[DFT (r2SCAN)] amorphous InGaZnO4 of low density (4.75 g/cm³), O atom (bonded to 2 In and 2 Zn; 3.55 Å from the defect) at an O vacancy (charge +2; the missing O was bonded to 1 In, 1 Ga and 1 Zn; nearest metals Zn at 2.3 Å, In at 3.3 Å, Ga at 3.3 Å and In at 3.6 Å) (remark: not checked against measurements; a learned potential made the glass; without the cell's charged background, about 0.2 eV higher per unit of positive charge; with the core hole its sign may differ): initial-state ΔBE(O 1s) vs. the O mean in the defect-free film = 0.49 eV, initial-state contribution to the O 1s binding energy shift, referenced to the same atom with no defect present = 0.21 eV
[DFT (r2SCAN)] amorphous In-Ga oxide (In:Ga = 1:5), O atom (bonded to 3 Ga; 3.68 Å from the defect) at interstitial H (charge -1; as a hydroxyl; nearest metals Ga at 2.5 Å, Ga at 2.5 Å, Ga at 2.7 Å, Ga at 3.0 Å and Ga at 3.1 Å) (remark: not checked against measurements; a learned potential made the glass; metals trap two of the electrons, and in HSE06 such forms are almost never as stable as charge +1; includes a lasting rearrangement of the glass; without the cell's charged background, about 0.2 eV higher per unit of positive charge; with the core hole its sign may differ): initial-state ΔBE(O 1s) vs. the O mean in the defect-free film = -0.13 eV, initial-state contribution to the O 1s binding energy shift, referenced to the same atom with no defect present = -0.05 eV